rev-vdW-DF2 gives the reaction Si(CH3)2(OC(CH3)(CHC(CH3)(O)))* → Si(CH3)(OC(CH3)(CHC(CH3)(O)))* + CH3* on Ni(111) (remark: not checked against measurements) a ΔEr (each adsorbed species calculated separately) of -0.18 eV. RPBE//rev-vdW-DF2 gives Si3H8(ads) → SiH3SiH2(ads) + SiH3(ads) on ScSi(010) (Sc/Si termination, cell axes c < a < b) (remark: not checked against measurements) a ΔEr (each adsorbed species calculated separately) of -0.82 eV. RPBE//rev-vdW-DF2 predicts that the surface reaction SiH3N(C(CH3)(NCH(CH3)2))(CH(CH3)2)(ads) → iPr-amd(ads) + SiH3(ads) on the Ni/Si termination of NiSi(111) (iPr-amd: N,N'-diisopropylacetamidinate) (remark: not checked against measurements) has a ΔEr (each adsorbed species calculated separately) of -1.39 eV. rev-vdW-DF2 gives Mo(NH3)Cl4* → Mo(NH3)Cl3* + Cl* on the Mo/N-terminated β-Mo2N(001) surface (remark: this method puts whole depositions too far uphill) a ΔEr (each adsorbed species calculated separately) of -0.08 eV. RPBE//rev-vdW-DF2 predicts that the reaction cyclo[C(C(C)(CH))CHCHC(CH2)CHCH]* → cyclo[C(C(C)2)CHCHC(CH2)CHCH]* + H* on Ru(0001) (remark: not checked against measurements) has a ΔEr (each adsorbed species calculated separately) of -0.08 eV. rev-vdW-DF2 gives the dissociation of adsorbed N(CH3)3 into adsorbed CH3N(CH2)CH3 and H on Mo(110) (remark: not checked against measurements) a ΔEr (each adsorbed species calculated separately) of -0.74 eV. optB88-vdW//r²SCAN+rVV10 gives the reaction [C2H3O2]* + Hf(MeCp)2Me(OMe) → Me* + [C2H3O2]Hf(MeCp)2(OMe) (Hf(MeCp)2Me(OMe) = methoxo(methyl)bis(methylcyclopentadienyl)hafnium) at a full inhibitor layer of acetic acid (bound by AcOH + OH* → C2H3O2* + H2O; 3.4 per nm²), less one molecule per cell, on amorphous SiO2 with 4.1 OH per 100 Å² of surface (1.45 nm² supercell) (remark: not checked against measurements; one patch of a glass that a learned potential made; the separated products may be too high; the slab has a lower form) a net reaction energy with reactants and products at infinite separation of -0.71 eV. r²SCAN+rVV10//rev-vdW-DF2 gives the dissociation of adsorbed Al(CH3CH(CH2)CH3)2(Cp) into adsorbed Al(CH3CH(CH2)CH3)2 and adsorbed Cp on Al/Sc-terminated Al3Sc(111) (remark: this method puts whole depositions too far uphill) a ΔEr (each adsorbed species calculated separately) of -1.20 eV. r²SCAN+rVV10//rev-vdW-DF2 predicts that *Si3H8 → *SiH3SiHSiH3 + *H on t-MoSi2(112) (tetragonal phase, Si-terminated) (remark: not checked against measurements) has a ΔEr (each adsorbed species calculated separately) of -1.37 eV. optB88-vdW//rev-vdW-DF2 predicts that the dissociation of adsorbed H2O2 into adsorbed OOH and H on Ir(111) (remark: not checked against measurements) has a ΔEr (each adsorbed species calculated separately) of -0.07 eV. optB88-vdW//rev-vdW-DF2 predicts that the reaction NH3* + Cl* → NH2* + HCl* on W(110) (remark: not checked against measurements) has a ΔEr (each adsorbed species calculated separately) of 1.48 eV. RPBE//rev-vdW-DF2 gives the dissociation of adsorbed CH3CH2C into adsorbed CH3CHC and H on Rh(211) (remark: not checked against measurements) a ΔEr (each adsorbed species calculated separately) of 0.25 eV. r²SCAN+rVV10 gives the etch step (*N)2(*NH)GeF + HCl(g) → (*N)2GeClF···*NH2 (HCl adding across the Ge-N back bond (to *NH); Ge in place of the reacting Si atom) on β-Si3N4(0001) with a mixed termination of 6.0 NH2 nm⁻² and 6.0 NH nm⁻² (1.50 nm² surface cell) (remark: not checked against measurements) a ΔE_rxn from isolated reactants to product of -0.18 eV. r²SCAN+rVV10 gives the reaction [C2H5S]* + Ru(EtCp)2 → EtCp* + [C2H5S]Ru(EtCp) (Ru(EtCp)2 = bis(ethylcyclopentadienyl)ruthenium) at a full inhibitor layer of ethanethiol (bound by EtSH → C2H5S* + ½ H2; 6.1 per nm²), less one molecule per cell, on pristine Cu(111) (1.48 nm² supercell) (remark: not checked against measurements) a net reaction energy with reactants and products at infinite separation of 2.76 eV. r²SCAN+rVV10 predicts that the reaction O-H* + HfCl4 → O-HfCl3* + HCl at a full inhibitor layer of acetylacetone (enol) (bound by Hacac + OH* → C5H7O2* + H2O; 2.5 per nm²), less one molecule per cell, on disordered RuO2 layer on Ru(0001), with 3.8 OH per nm² (a model of ruthenium's native oxide) (1.57 nm² cell) (remark: not checked against measurements; one patch of a glass that a learned potential made) has a net reaction energy with reactants and products at infinite separation of -1.60 eV. r²SCAN+rVV10//rev-vdW-DF2 predicts that the reaction C2H5* → C2H4* + H* on Al-terminated Al3Ti(110) (remark: not checked against measurements) has a ΔEr (each adsorbed species calculated separately) of 0.55 eV.